band alignment (HSE06, as a correction to r2SCAN) gives the TiGd₂O₅(100) surface [No. 14] (remark: about 0.3 eV less on a face of like energy) a HSE06 barrier min(Φe, Φh) for injection from GaAs at the most stable surface of 1.91 eV.

band alignment (HSE06, as a correction to r2SCAN) predicts that the TaHfYO₆(201) surface [No. 19] (against: GaAs) (remark: about 0.6 eV less on a face of like energy) has a HSE06 barrier min(Φe, Φh) for injection from GaAs at the most stable surface of 2.13 eV.

band alignment (HSE06, as a correction to r2SCAN+U) gives the TaNiNdCaO₆(011) surface [No. 2] (remark: about 1.4 eV more on a face of like energy) a HSE06 barrier min(Φe, Φh) for injection from GaAs at the most stable surface of 0.42 eV.

band alignment (HSE06, as a correction to r2SCAN+U) predicts that the TaNiYCaO₆(001) surface [No. 4] (against: GaAs) (remark: from the mean of two faces 1.5 eV apart; about 0.9 eV more on a face of like energy) has a HSE06 barrier min(Φe, Φh) for injection from GaAs at the most stable surface of 0.78 eV.

band alignment (HSE06, as a correction to r2SCAN) gives the (100) surface of Ho2MgGeO6 [Pca21] a HSE06 barrier min(Φe, Φh) for injection from GaAs at the most stable surface of 1.61 eV.